First-principles data

Formula & System & Method & Remark & ¹⁷O quadrupolar coupling constant C_Q [MHz] & Quadrupolar asymmetry \\
\hline
a-InGaZnO$_4$ (low density, 5.24 g/cc) & O atom (bonded to 1 In, 1 Ga and 1 Zn; 3.39 Å from the defect) at an O vacancy (charge 0; the missing O was bonded to 2 In and 2 Zn; nearest metals In at 1.7 Å, Zn at 1.9 Å, In at 2.1 Å, Zn at 2.1 Å and Ga at 3.4 Å) & DFT-r2SCAN & such values missed their lab check; a learned potential made the glass; the sign means little, as η is near 1 & -3.19 & 0.95 \\